Calculated properties

Mg2MnHfO6 (R3, #146)
functional: r2SCAN+U
Mn atomic magnetic moment μ(Mn): 2.65 μB

Rb2NpCl8 (P-1, #2)
functional: r2SCAN+rVV10
Np atomic magnetic moment μ(Np): 2.85 μB